Simulation summary

wurtzite Al0.67Sc0.33N(0001) film sandwiched between Ti-terminated TiN(111) electrodes under short-circuit conditions, 8 cation planes thick, ordered alloy with zigzag chains of the rarer cation, rock-salt TiN strained to fit the film, abrupt single-domain model, polarized from bottom to top, with one N vacancy in the layer of cation plane 2 from the bottom, one per 55 Å², neutral cell, planes counted from the interface that the polarization points away from; r2SCAN+rVV10 (remark: not checked against measurements; the electrode is strained by up to 5.6%); cation–anion polar displacement along the film normal in cation plane 7: 0.54 Å; cation–anion polar displacement along the film normal in cation plane 8: 0.58 Å
wurtzite Al0.67Sc0.33N(0001) grown on W(110) and capped with Al(111), under short-circuit conditions, 8 cation planes thick, ordered alloy with zigzag chains of the rarer cation, bcc W and fcc Al strained to fit the film, abrupt single-domain model, polarized away from the top interface, planes counted from the interface that the polarization points away from; r2SCAN+rVV10 (remark: not checked against measurements; an electrode reconstructed); cation–anion polar displacement along the film normal in cation plane 7: 0.52 Å; cation–anion polar displacement along the film normal in cation plane 8: 0.55 Å
w-ZnO(0001) capacitor (Cu(111) electrodes, shorted, V = 0), MFM stack with abrupt interfaces, single-domain FE of 8 cation layers, FCC copper strained to the FE lattice, first layer at the contact with P directed away from the metal; r2SCAN+rVV10 (remark: not checked against measurements); cation–anion polar displacement along the film normal in cation plane 7: 0.64 Å; cation–anion polar displacement along the film normal in cation plane 8: 0.71 Å
short-circuited Zr(0001)/wurtzite Al0.75Y0.25N(0001)/Zr(0001) capacitor, 8 cation monolayers, minority cation along zigzag chains, hcp Zr adapted to the film's in-plane lattice, single domain, plane 1 at the interface opposite the head of P; r2SCAN+rVV10 (remark: not checked against measurements; an interface reacted); cation–anion polar displacement along the film normal in cation plane 7: 0.61 Å; cation–anion polar displacement along the film normal in cation plane 8: 0.60 Å
polar o-phase (Pca21) Hf0.5Zr0.5O2 (001) layer between two grounded Si-terminated CoSi2 (001) contacts, 8 cation planes thick, ordered alloy, fluorite-type CoSi2 strained to fit the film, abrupt single-domain model, polarization counted from cubic fluorite, with 1/2 O added for each outermost cation at its top interface, polarized away from the top interface, planes counted from the interface that the polarization points away from; r2SCAN+rVV10 (remark: not checked against measurements; the electrode is strained by up to 5.1%); cation–anion polar displacement along the film normal in cation plane 7: 0.24 Å
w-Al0.67Sc0.33N(0001) capacitor (Mo(110) electrodes, shorted, V = 0), 8 cation planes thick, ordered alloy with zigzag chains of the rarer cation, bcc Mo strained to fit the film, abrupt single-domain model, with 1/3 N added for each outermost cation at its top interface, polarized toward the top interface, planes counted from the interface that the polarization points away from; r2SCAN+rVV10 (remark: not checked against measurements); cation–anion polar displacement along the film normal in cation plane 7: 0.51 Å; cation–anion polar displacement along the film normal in cation plane 8: 0.56 Å
tetragonal P4mm PbTiO3(001) ferroelectric capacitor with Au(001) electrodes under short-circuit boundary conditions, 16 cation layers, TiO2 at the bottom and PbO at the top, fcc Au coherently strained to the film, ideal abrupt interfaces, single-domain, P ↑ spontaneously reversed from P ↓, layers numbered upward from the bottom; r2SCAN+rVV10 (remark: not checked against measurements; the electrode is strained by up to 5.7%); cation–anion polar displacement along the film normal in cation plane 7: 0.28 Å; cation–anion polar displacement along the film normal in cation plane 8: 0.36 Å; cation–anion polar displacement along the film normal in cation plane 9: 0.28 Å; cation–anion polar displacement along the film normal in cation plane 10: 0.36 Å; cation–anion polar displacement along the film normal in cation plane 11: 0.28 Å; cation–anion polar displacement along the film normal in cation plane 12: 0.36 Å